When tetragonal MgIr2In (space group P4/mmm) is calculated with PET-OMat-S (machine-learned potential), the lowest optical phonon frequency at Γ (imaginary shown as negative) is 63.72 cm⁻¹. When orthorhombic MgNb2O6 (space group Amm2) is calculated with MACE-MPA-0 (machine-learned potential), the lowest optical phonon frequency at Γ (imaginary shown as negative) is 71.51 cm⁻¹.